DFT results

| Crystal | Symmetry | Case | Functional | Remark | Substitution energy [eV] |
|---|---|---|---|---|---|
| BaAg<sub>2</sub>SnSe<sub>3</sub>Te | #1 | In atom occupying a Sn lattice site (In<sub>Sn</sub>), site fraction 1/4 | TM | doubtful: it includes the strain energy of another functional's geometry | -0.2 |
| Ti3AlC2 | P63/mmc | Sb substituting for Ti (3-fold site), 1 in 24 | r²SCAN+rVV10 | doubtful: it includes the strain energy of another functional's geometry | 4.8 |
| Sr<sub>2</sub>HgP<sub>2</sub> | #36 | As atom occupying a P lattice site (As<sub>P</sub>) (8-fold site), site fraction 1/12 | PET-OMat-S+D3(BJ) (machine-learned potential) | - | -0.1 |
| Co<sub>2</sub>Al<sub>5</sub> | #194 | Ag atom occupying a Co lattice site (Ag<sub>Co</sub>) (12-fold site), site fraction 1/8 | r²SCAN+rVV10 | - | 2.0 |
| scheelite-type ScVO4 | I41/a | Te substituting for V, 1 in 4 | r²SCAN+rVV10 | - | 6.3 |
| Fe<sub>5</sub>CoGe<sub>6</sub> | #10 | Si atom occupying a Ge lattice site (Si<sub>Ge</sub>) (next to 2 Co and 4 Fe), site fraction 1/12 | DFT (r2SCAN) | doubtful | -0.4 |
| MgLaCuGa2 | I-4m2 | Pb substituting for Mg, 1 in 5 | DFT-PBEsol | - | 0.1 |
| cadmium indium oxide | #141 | Pd atom occupying an In lattice site (Pd<sub>In</sub>), site fraction 1/8 | DFT-PBEsol | doubtful | 3.5 |
| NaIrPb<sub>2</sub>O<sub>6</sub> | #146 | In atom occupying a Pb lattice site (In<sub>Pb</sub>) (site 1 of 2), site fraction 1/6 | DFT (r2SCAN) | - | -1.1 |
| CaSb | #189 | Si atom occupying a Sb lattice site (Si<sub>Sb</sub>) (site 2 of 2), site fraction 1/18 | r²SCAN+D3(BJ) | - | 1.9 |
| Cu3Au-type PtNi<sub>3</sub> | - | Fe atom occupying a Ni lattice site (Fe<sub>Ni</sub>), site fraction 1/24 | DFT (r2SCAN) | - | -0.6 |
| famatinite-type AsCu3Se4 | - | boron dopant on a copper site (site 1 of 2), sublattice concentration 1/12 | hybrid DFT (HSE06) | doubtful: it includes the strain energy of another functional's geometry | 1.3 |
| Ta<sub>2</sub>Nb<sub>10</sub>Sn<sub>3</sub>As | #47 | Ga atom occupying a Sn lattice site (Ga<sub>Sn</sub>) (next to 12 Nb), site fraction 1/6 | DFT (r2SCAN) | - | 0.1 |
| In<sub>2</sub>Ga<sub>3</sub>Al<sub>3</sub>P<sub>8</sub> | #6 | Zn atom occupying an In lattice site (Zn<sub>In</sub>) (site 1 of 2), site fraction 1/4 | SevenNet-l3i5 (machine-learned potential) | - | 0.0 |
| WMo<sub>3</sub>S<sub>2</sub>Se<sub>6</sub> | #6 | Cr atom occupying a Mo lattice site (Cr<sub>Mo</sub>) (site 2 of 3), site fraction 1/6 | DFT-PBEsol | doubtful: it includes the strain energy of another functional's geometry | 0.7 |
| Ru<sub>2</sub>NiAg | #65 | Cu atom occupying an Ag lattice site (Cu<sub>Ag</sub>), site fraction 1/9 | r²SCAN+rVV10 | - | -1.0 |